Calculated properties

Formula & Space group & System & Functional & Remark & Mean electron effective mass [m_e] & observed \\
\hline
trigonal gallium aluminum nitride GaAlN2 & No. 156 & - & PBEsol & - & 0.24 & - \\
monoclinic Al3B5N8 & No. 8 & - & GLLB-SC & - & 0.43 & - \\
orthorhombic Sb2Se3 & No. 62 & +2.25% biaxial strain in (100), no Poisson relaxation & PBE+D3(BJ) & - & 0.33 & unstrained Sb2Se3 (Pnma): electron mass 2.2 m_e \\
rhombohedral strontium tin sulfide SrSnS3 & No. 160 & - & LDA & - & 0.25 & - \\
tetragonal scandium niobium oxide ScNbO4 & No. 115 & - & PBEsol & doubtful & 0.60 & - \\
orthorhombic barium titanium platinum oxide Ba4Ti2PtO10 & No. 64 & - & r²SCAN & - & 1.61 & - \\
hexagonal MoSSe & No. 186 & under uniaxial strain of +1.6% in the [1-100] direction, other dimensions fixed & TASK & doubtful & 0.60 & - \\
15R-ZnS & R3m & +2.25% shear strain between [11-20] and [1-100] & PBE & - & 0.17 & unstrained ZnS (phase not stated): electron mass 0.28 m_e (300 K) \\
cubic lithium molybdenum oxide Li2MoO4 & No. 227 & - & PBEsol & - & 2.28 & - \\
rhombohedral Cd3ZnS3Se & No. 160 & - & PBEsol & - & 0.11 & - \\
YScIn2N4 & C2 & - & PBE & - & 0.13 & - \\
tetragonal magnesium zinc oxide MgZnO2 & No. 115 & biaxial ε_∥ = +1.2%, (001) plane & PBE & - & 0.26 & - \\
rhombohedral zinc platinum fluoride ZnPtF6 & No. 148 & ε_[11-20] = +0.5%, uniaxial & PBEsol & doubtful & 2.67 & - \\
tetragonal hafnium titanium oxide Hf3TiO8 & No. 121 & - & PBEsol & - & 2.86 & - \\
tetragonal barium calcium tin oxide BaCaSn2O6 & No. 121 & - & PBEsol & - & 0.29 & - \\
InGa3Se3S & P3m1 & +1.2% biaxial strain in the (0001) plane & LDA & - & 0.07 & - \\
kalsilite (KAlSiO4) & P63 & - & mBJ & - & 0.56 & - \\
beta-Si3N4 & P63/m & +1.5% uniaxial strain along [0001], other dimensions held & PBE+D3 & - & 0.50 & Si3N4 (amorphous): electron mass 0.5 m_e (film, approximate value) \\
monoclinic Ga3AlP3As & No. 8 & +3% biaxial strain in (001), no Poisson relaxation & PBE+D3(BJ) & - & 0.08 & - \\
rhombohedral gallium aluminum nitride Ga3Al2N5 & No. 160 & +1.5% biaxial strain in (0001), no Poisson relaxation & PBEsol & - & 0.20 & - \\
B1 CsF & - & under 4 GPa pressure & r²SCAN & - & 0.55 & - \\
SnSi6C7 & R3m & at 4 GPa & r²SCAN & - & 0.44 & - \\
monoclinic HfSnS3O & No. 8 & ε_[010] = +1.2%, uniaxial & r²SCAN & - & 0.42 & - \\
Cd6HgSeTe6 & Cm & - & PBE & doubtful: the gap is so narrow that the bands may be inverted & 0.03 & - \\
tetragonal barium titanium tin oxide Ba2TiSnO6 & No. 99 & biaxial ε_∥ = -1%, (001) plane & PBE & - & 0.54 & - \\
rhombohedral magnesium zinc oxide Mg3Zn2O5 & No. 166 & under 8 GPa pressure & LDA & - & 0.34 & - \\
Ge3Si11 & Imm2 & at 6 GPa & GFN1-xTB (tight binding) & doubtful: the gap is so narrow that the bands may be inverted & 0.43 & - \\
monoclinic Ga4AlBP6 & No. 8 & - & PBEsol & - & 0.34 & - \\
trigonal scandium indium gallium nitride Sc2InGaN4 & No. 156 & - & PBE & - & 0.20 & - \\
tungsten molybdenum sulfide WMoS4 & - & two-dimensional (2D) nanosheet, -0.75% in-plane biaxial strain & PBE & doubtful & 0.46 & - \\
orthorhombic Y2NBr3 & No. 72 & - & r²SCAN & - & 1.27 & - \\
tetragonal rubidium sodium sulfide RbNaS & No. 129 & - & RPBE & - & 0.29 & - \\